Calculated properties

HSE06 run on NaMn2AsTe (P4mm) finished: cell volume per atom = 28.0 Å³ per atom
GGA-PBE run on Ba2NdBiO6 (P21/c) finished: formation enthalpy = -2.34 eV/atom
G0W0@r²SCAN run on AcAlF6 (No. 148) finished: calculated smallest vertical QP gap minus fundamental QP gap (G₀W₀ without e–h interaction) = 0.00 eV
r²SCAN+rVV10 run on SrMn2O4 (P21/m) finished: cell volume per atom = 11.4 Å³ per atom
GGA-PBE run on TiVO3 (No. 62) finished: largest local moment = 0.70 μB, saturation magnetisation μ_0M_s = 0.00 T, magnitude of the spin polarisation P at the Fermi energy = 0.0 %, energy change from FM to the most stable non-FM ordering = -7 meV per magnetic atom
r²SCAN+U run on MnMo2O7 (No. 148) finished: D_calc = 3.03 g/cc, ΔE vs. competing phases = 30 meV atom⁻¹
r²SCAN run on K2MnI6 (P21/c) finished: calculated min. direct gap = 0.30 eV
HSE06 run on NaBaYWO6 (No. 216) finished: formation enthalpy = -2.75 eV/atom
GGA-PBE run on ScRh4Al4Si4 (No. 139) finished: D_calc = 5.86 g/cc, cohesive energy of the solid = 5.19 eV/atom
r²SCAN run on K2Na4Ir2O7 (C2/m) finished: net spin moment = 0.00 μB per atom
r²SCAN run on CsHg2F3 (P4/mmm) finished: cell volume per atom = 22.9 Å³ per atom
r²SCAN+U run on Li2VIO7 (No. 1) finished: rigidity modulus = 27 GPa, Young's modulus E = 72 GPa